First-principles data

BaHfWN4 [P21/m, no. 11], (100) facet, 10.8 Å film by HSE06 => mean NN distance 1.979 Å, extent of the slab's atomic coordinates along the surface normal 10.15 Å, minimum nearest-neighbour distance 1.802 Å
NiAlS2 [I-42d, no. 122], (110) facet, 5.5 Å film by PBEsol => mean NN distance 2.207 Å, extent of the slab's atomic coordinates along the surface normal 4.301 Å, minimum nearest-neighbour distance 2.151 Å
Ba4Mg3 [I4/mmm, no. 139], (101) facet, 4.2 Å film by PBEsol => mean NN distance 3.639 Å, extent of the slab's atomic coordinates along the surface normal 4.783 Å, minimum nearest-neighbour distance 3.272 Å
Ba2PN3 [P-1, no. 2], (001) facet, 6.3 Å film by HSE06 => mean NN distance 1.957 Å, extent of the slab's atomic coordinates along the surface normal 5.474 Å, minimum nearest-neighbour distance 1.615 Å
AgInBi [Immm, no. 71], (001) facet, 5.9 Å film by r2SCAN => mean NN distance 2.957 Å, extent of the slab's atomic coordinates along the surface normal 4.101 Å, minimum nearest-neighbour distance 2.910 Å
CsO [Cmce, no. 64], (110) facet, 10.6 Å film by HSE06 => mean NN distance 2.147 Å, extent of the slab's atomic coordinates along the surface normal 9.053 Å, minimum nearest-neighbour distance 1.473 Å
HfTiNiSi3 [Amm2, no. 38], (010) facet, 7.4 Å film by PBEsol => mean NN distance 2.399 Å, extent of the slab's atomic coordinates along the surface normal 5.888 Å, minimum nearest-neighbour distance 2.218 Å
Ta3GeSi5 [C2, no. 5], (001) facet, 6.6 Å film by r2SCAN => mean NN distance 2.591 Å, extent of the slab's atomic coordinates along the surface normal 4.671 Å, minimum nearest-neighbour distance 2.552 Å